Compound	Functional	Remark	Result
monoclinic MgWO4(010)/orthorhombic Si2CN4(100) junction	r²SCAN+rVV10	-	work of separation 1.28 J/m²; shortest distance across 1.72 Å; interface dipole -1.71 eV
W(110) (Im-3m)/tetragonal MgAs4(100) junction	r²SCAN+rVV10	-	shortest distance across 2.53 Å; interface dipole 0.42 eV
Cd0.375Hg0.625Se/CdSe heterostructure, strained to CdSe (001)	HSE06+SOC	-	electron barrier from the first layer into the second 0.739 eV; hole barrier from the first layer into the second 0.354 eV; computed first layer's gap 0.294 eV; computed second layer's gap 1.387 eV
orthorhombic CaTiO3(001)/tetragonal InGaP2(100) [zincblende (110)] junction	r²SCAN+rVV10	-	work of separation 1.27 J/m²; shortest distance across 1.97 Å; interface dipole -2.00 eV
I4/mmm ZrH2(101) on R3m GeTe(11-20)	r²SCAN+rVV10 with HSE06 band edges	this method failed a lab check: a barrier's change between two metals on one substrate	electron barrier 0.70 eV
Cmcm Nb2B3(010) on I41/amd HfSiO4(100)	r²SCAN+rVV10	-	shortest distance across 2.33 Å; interface dipole 0.50 eV
Mo3Ge/Si(100) interface	r2SCAN	-	interface energy 1.39 J/m²
TiN(001) on TaN-ended TaN(0001) (ε-TaN structure)	r²SCAN+rVV10	-	work of separation 2.09 J/m²; work of adhesion (at most twice the metal's surface energy) 2.09 J/m²; contact angle 80 degrees; spacing 2.09 Å
I4/mmm SrO2(001) on R-3 CaPdF6(11-20)	r²SCAN+rVV10 with HSE06 band edges	-	valence offset (film less substrate) 2.72 eV; conduction offset (film less substrate) 2.99 eV
cubic InP(110)/trigonal Ba3MgNb2O9(11-20) junction	r²SCAN+rVV10	-	work of separation 0.99 J/m²; shortest distance across 2.18 Å; interface dipole 1.18 eV
NbRh/AlN(0001) interface	r2SCAN	-	interface energy 1.93 J/m²
orthorhombic ZrO2(210) grown on tetragonal CuGaS2(101)	r²SCAN+rVV10 with HSE06 band edges	-	valence offset (film less substrate) -3.30 eV; conduction offset (film less substrate) 0.02 eV